crystal; system; functional; remark; result
decomposition of adsorbed CH3C(C)C(C)(CH3)O to adsorbed CH3C(C)C(CH3)O and adsorbed atomic carbon on the Ru(0001) surface; -; r2SCAN+rVV10//rev-vdW-DF2; not checked against measurements; energy of reaction with all species adsorbed separately -0.65 eV
a-Si3N4 surface bearing 4.3 NH2 groups and 4.3 NH groups per nm²; "reaction N-[C3H7Cl2Si]* + MoCl5 → N-MoCl4* + [C3H7Cl2Si]Cl at a full inhibitor layer of trichloro(propyl)silane (bound by Si(nPr)Cl3 + H* → SiC3H7Cl2* + HCl; 2.6 per nm²), less one molecule per cell,, 1.16 nm² cell"; HSE06-D3(BJ)//r2SCAN+rVV10; "not checked against measurements; its edge-sharing tetrahedra may be unusually reactive; one patch of a glass that a learned potential made; the slab has a lower form"; E(adsorbed products) − E(separated reactants) -2.62 eV
bare W(110) slab; "reaction AlMe3 → AlMe2* + Me* (AlMe3 = trimethylaluminium) at a full inhibitor layer of (dimethylamino)trimethylsilane (bound by SiMe3(NMe2) → SiC5H14N* + ½ H2; 2.0 per nm²), 1.48 nm² cell"; r2SCAN+rVV10; not checked against measurements; E(adsorbed products) − E(separated reactants) -1.59 eV
the reaction MoF4* → MoF3* + F* on Si-terminated hexagonal MoSi2(10-11); -; optB88-vdW//rev-vdW-DF2; "this method puts whole depositions too far uphill; the surface itself rearranges; a bond is so stretched that an adsorbate may be little more than its pieces"; energy of reaction with all species adsorbed separately -1.29 eV